{"compound": "Co (001) surface", "space_group": "Fd-3m", "system": "5.9 Å slab", "method": "GGA-PBEsol", "calculated VBM–CBM gap [eV]": 0.00, "experiment": "bulk Co (phase not stated): band gap = 0 eV (a metal, no gap)"}
{"compound": "Al2O3", "system": "slab model of the (0001) surface, thickness ≈ 9 Å", "method": "AM05", "ionization potential (IP) [eV]": 6.69}
{"compound": "cubic GaV4S8 (001) surface", "system": "14.4 Å slab", "method": "CHGNet 0.3.0 (machine-learned potential)", "surface energy per unit area [J/m²]": 0.16}
{"compound": "GaRhLi2", "space_group": "F-43m", "system": "substitutional Ir on the Rh site, 1-in-8 replacement", "method": "GGA-PBEsol", "remark": "doubtful", "substitution energy E_sub [eV]": 0.32}
{"compound": "NbAu3Se3S", "space_group": "R3m", "system": "substitutional W on the Nb site, 1-in-4 replacement", "method": "RPBE", "remark": "doubtful: the moment doesn't fit the electron count, so bands are partly filled on this k-mesh", "total magnetic moment per cell [μ_B]": 0.899, "largest atomic spin magnetic moment [μ_B]": 0.482}
{"compound": "AlSr3N3", "space_group": "P6_3/m", "method": "GGA-PBEsol", "formation energy per atom [eV/atom]": -0.91}
{"compound": "Sn2GeSTe2 (11-20) surface", "space_group": "P3m1", "system": "8.4 Å slab", "method": "r2SCAN meta-GGA", "remark": "doubtful: it includes the strain energy of another functional's geometry", "surface energy per unit area [J/m²]": 0.16}
{"compound": "alpha-MoO3", "space_group": "Pnma", "system": "sheet, 1 layer", "method": "GLLB-SC", "directional harmonic mean hole mass ⟨1/mh*⟩⁻¹ [mₑ]": 1.357}
{"compound": "Ga3In2Al3N8", "space_group": "P-4", "method": "MACE-MPA-0 (machine-learned potential)", "formation energy per atom [eV/atom]": -0.69}
{"compound": "rutile-type ZrO2 (100) surface", "system": "9.8 Å slab", "method": "GGA-PBE", "electron affinity χ [eV]": 3.63, "experiment": "ZrO2 (phase not stated): electron affinity = 2.07 eV"}
{"compound": "α-Ga2O3", "space_group": "R-3c", "system": "(0001) surface, 9.0 Å film", "method": "GGA-PBEsol", "electron affinity χ [eV]": 4.01, "experiment": "Ga2O3 (C2/m): electron affinity = 4 eV"}
{"compound": "YLaTe6", "space_group": "Amm2", "system": "isolated sheet, 1-layer", "method": "GGA-PBE", "vacuum work function [eV]": 5.04}
{"compound": "ordered PbSe0.2Te0.8 (11-20) surface", "space_group": "R-3m", "system": "4.5 Å slab", "method": "GGA-PBEsol", "electron affinity χ [eV]": 3.62}
{"compound": "HfNCl", "system": "substitutional vanadium on the Hf site in a sheet, 1-in-8 replacement", "method": "GGA-PBE", "lattice parameter along the a axis [Å]": 3.559, "geometric thickness (center to center of the outermost atoms) [Å]": 6.238, "⟨d⟩ from the doped site to its 4 NNs [Å]": 1.963, "change in the in-plane area per atom [%]": -1.613}
{"compound": "AuSb2", "space_group": "Pa-3", "system": "substitutional Bi on the Sb site, x_Bi = 12.5%", "method": "GGA-PBEsol", "density of states within about 0.4 eV of the Fermi energy [states/eV per atom]": 0.417}
{"compound": "VTaO5 (010) surface", "space_group": "P2_1/m", "system": "3.7 Å slab", "method": "GGA-PBE", "ionization potential (IP) [eV]": 6.94}
{"compound": "IrPtGeSi", "space_group": "P21/m", "system": "(010) surface, 3.6 Å film", "method": "DFT-LDA", "density of states within about 0.2 eV of the Fermi energy [states/eV per atom]": 0.451}
{"compound": "NiPdGe2 (100) surface", "space_group": "Pmn2_1", "system": "3.5 Å slab", "method": "GGA-PBE", "density of states within about 0.2 eV of the Fermi energy [states/eV per atom]": 0.575}
{"compound": "ordered Sn0.375Si0.625", "space_group": "P-43m", "method": "GFN1-xTB (tight binding)", "bulk modulus [GPa]": 73}
{"compound": "Si3C2Ge", "space_group": "I-4m2", "system": "(100) surface, 6.5 Å film", "method": "GGA-PBEsol", "vacuum work function [eV]": 4.54}
{"compound": "LuInO3", "space_group": "C2/m", "method": "GGA-PBE", "average volume per atom [Å³ per atom]": 13.9}
{"compound": "AlMnVB2", "space_group": "Amm2", "method": "SevenNet-0 (machine-learned potential)", "bulk modulus [GPa]": 213}
{"compound": "Tc2KRbO8", "space_group": "I-4", "method": "revPBE", "electron effective mass m* [mₑ]": 3.01}
{"compound": "Bi2P2Te3", "space_group": "C2/m", "method": "GGA-PBEsol", "density of states within about 0.4 eV of the Fermi energy [states/eV per atom]": 0.328}